DFT results

Task: estimate the rev-vdW-DF2 result for cyclo-CCCH$_{2}$CH$_{2}$CH(O)CCHCH$_{2}$ adsorbed on Ir(211).
Answer: d$_{min}$(O–Ir), adsorbate O to surface Ir 1.96 Å, d$_{min}$(C–Ir), adsorbate C to surface Ir 2.05 Å, O–C bond length in the adsorbate 1.44 Å and length of the longest C-C bond within the adsorbed species 1.56 Å